Calculated properties

- T2-MgAl$_2$C$_2$, -2.4% biaxial strain in (11$\bar{2}$0), no Poisson relaxation: LDA (remark: doubtful) hole effective mass (harmonic mean over directions) 0.631 m_0
- BAlN2 (space group P-4m2), -1% biaxial strain in the (001) plane: LDA (remark: doubtful) hole effective mass (harmonic mean over directions) 0.751 m_0
- W3MoSe4Te4 (space group Pm), -1.2% uniaxial strain along [100]: rev-vdW-DF2 (remark: doubtful) hole effective mass (harmonic mean over directions) 0.583 m_0
- TiSi2O6 (space group C222), -0.75% biaxial strain in the (100) plane: PBEsol hole effective mass (harmonic mean over directions) 2.103 m_0, total energy per atom referenced to zero strain 0.993 meV/atom, average in-plane stress (tensile positive) -1.151 GPa
- MgCd$_2$ZnSe$_4$ (space group I$\bar{4}$, no. 82), +2.4% biaxial strain in (001), no Poisson relaxation: WC hole effective mass (harmonic mean over directions) 0.243 m_0
- ordered Mg$_{0.5}$Zn$_{0.5}$Se (space group R$\bar{3}$m, no. 166), uniaxially strained by +1% along [0001]: PBE (remark: doubtful: the gap is so narrow that the bands may be inverted) hole effective mass (harmonic mean over directions) 0.590 m_0
- GeSc2S2Te2 (space group R3m): rVV10 hole effective mass (harmonic mean over directions) 0.294 m_0
- BaCaTi$_2$O$_6$ (space group Amm2, no. 38), (001) biaxial strain, ε = -0.5%: LDA hole effective mass (harmonic mean over directions) 1.283 m_0
- Pb$_2$TiHfO$_6$ (space group P4/mmm, no. 123), at 2 gigapascals: GLLB-SC hole effective mass (harmonic mean over directions) 0.579 m_0
- In$_6$Ga$_2$Se$_5$S$_3$ (space group Pm, no. 6), (001) biaxial strain, ε = -2.4%: LDA hole effective mass (harmonic mean over directions) 0.244 m_0, total energy per atom referenced to zero strain 9.244 meV/atom, average in-plane stress (tensile positive) -2.437 GPa
- GaBN2 (space group R3m): WC hole effective mass (harmonic mean over directions) 0.559 m_0
- AuAlO2 (space group R-3m): r2SCAN hole effective mass (harmonic mean over directions) 0.434 m_0
- ScInGa$_2$O$_6$ (space group R3, no. 146), (0001) biaxial strain, ε = +1.5%: PBEsol (remark: doubtful) hole effective mass (harmonic mean over directions) 2.301 m_0
- HfZr$_2$SiO$_8$ (space group C2/m, no. 12), uniaxially strained by -1% along [100]: MS2 hole effective mass (harmonic mean over directions) 2.483 m_0, total energy per atom referenced to zero strain 0.586 meV/atom, uniaxial tensile stress (negative in compression) -1.458 GPa
- RbAlSiO4 (space group P63), +3% uniaxial strain along [11-20], other dimensions held: PBE (remark: doubtful) hole effective mass (harmonic mean over directions) 1.937 m_0
- LiNbO3-type MnTiO$_3$, (0001) biaxial strain, ε = -1.5%: r2SCAN (remark: doubtful) hole effective mass (harmonic mean over directions) 4.421 m_0